compound & space group & system & method & net magnetic moment μ [μB per atom] \\
\hline
KGdTe$_2$ & R$\bar{3}$m & +0.8% strain applied along the [0001] axis & r²SCAN0 & 1.75 \\